DFT results

wurtzite boron arsenide [#186]
functional: r2SCAN meta-GGA
highest polar longitudinal optical phonon frequency: 699 cm⁻¹
expt.: BAs (zinc blende, F-43m): zone-centre LO phonon = 714 cm⁻¹ (Raman scattering)

Cu6MnTaSe8 [F-43m]
functional: r2SCAN meta-GGA
average on-site force constant of Cu: 80 N/m
average on-site force constant of Mn: 187 N/m
average on-site force constant of Ta: 359 N/m
average on-site force constant of Se: 140 N/m

rutile chromium dioxide [#136]
functional: GGA-PBEsol
current-weighted average electron MFP ⟨ℓ⟩ at 300 K: 4.3 nm
conductivity spin polarization (σ_maj − σ_min)/(σ_maj + σ_min): 100 %

Y2MgSnO6 [#146]
functional: r2SCAN meta-GGA
static εr: 13